Calculated properties

At the DFT (PBEsol) level, a slab cut parallel to the (101) plane of V₂Fe₃Al (~11 Å slab cut parallel to {310} of the cubic parent structure, with Co occupying the outermost Fe sites) shows a work function of 3.94 eV.
At the HISS level, the (100) surface of TiRhPtZn [I-4m2] (8.0 Å film) shows a work function of 4.55 eV.
According to DFT (PBEsol), a slab cut parallel to the (110) plane of Sc₄Ru₃Si (~9 Å thick, indexed on the ordered crystal's axes) has a work function of 4.15 eV.
At the vdW-DF-cx level, the (101) surface of Ba3Cu2O6 [I4/mmm] (11.5 Å film) shows a work function of 4.29 eV.
According to r2SCAN meta-GGA, a slab cut parallel to the (100) plane of Ni₂Si (ca. 8 Å thick, outermost nickel exchanged for cobalt) (remark: doubtful) has a work function of 4.66 eV.
At the HISS level, the Fe₇Si(100) surface [I4/mmm, #139] (7.9 Å thick) (remark: doubtful) shows a work function of 4.66 eV.
According to r2SCAN meta-GGA, the NaCl-type SnAs(110) surface (4.0 Å thick) has a work function of 5.08 eV.
According to rVV10, a freestanding sheet of SnMoSe₄ [Cm, #8] (thickness of 2 layers) has a work function of 5.47 eV.
At the mBEEF level, a slab cut parallel to the (010) plane of InPd₄Sb₃ (roughly 11 angstroms thick, using the ordered phase's crystallographic axes, outermost antimony atoms replaced by bismuth) shows a work function of 4.79 eV.
According to HSEsol, the ZrRh₂(100) surface [Pnma, #62] (11.1 Å thick) has a work function of 3.86 eV.
According to r2SCAN meta-GGA, the (100) surface of CaCu2Al2 [I4/mmm] (8.3 Å film) has a work function of 3.84 eV.
According to DFT-LDA, the ScTiIrNi(110) surface [F4̄3m, #216] (8.8 Å thick) has a work function of 3.58 eV.
According to HSE06 hybrid DFT, the Fe₂CoB₂(101) surface [P4/mbm, #127] (7.6 Å thick) (remark: doubtful) has a work function of 4.30 eV.
At the HSE06 hybrid DFT level, a (10-10) film of Co3AuSn2 (about 11 Å thick (on the ordered crystal's own axes), with Bi for the outermost Sn) (remark: doubtful) shows a work function of 4.01 eV.
According to BEEF-vdW, the (10-10) surface of IrRhPd [P-3m1] (9.4 Å film) has a work function of 5.29 eV.
At the DFT (PBEsol) level, the Al₂AsSb(010) surface [Amm2, #38] (8.1 Å thick) shows a work function of 4.57 eV.
According to r²SCAN+rVV10, the TiPtAu(001) surface [P4/nmm, #129] (8.5 Å thick) has a work function of 5.13 eV.
According to HISS, the CmAs(001) surface [Fm3̄m, #225] (5.8 Å thick) has a work function of 3.47 eV.
At the DFT (PBEsol) level, the TiTaMo₄(100) surface [Cmmm, #65] (6.7 Å thick) shows a work function of 4.67 eV.
At the DFT (PBEsol) level, the MoSn₂O₆(001) surface [P4₂/mnm, #136] (14.6 Å thick) shows a work function of 4.16 eV.
At the HISS level, the Y₃Pt₂Ni(010) surface [P2₁/m, #11] (8.7 Å thick) shows a work function of 3.52 eV.
At the r2SCAN meta-GGA level, the YGeBi(001) surface [Cmcm, #63] (12.4 Å thick) shows a work function of 3.76 eV.
According to DFT (PBEsol), a slab cut parallel to the (100) plane of BaIn₃Bi (ca. 7 Å thick, outermost indium exchanged for gallium) has a work function of 3.24 eV.
At the DFT (PBEsol) level, the NbFeP(010) surface [Pnma, #62] (3.6 Å thick) shows a work function of 4.41 eV.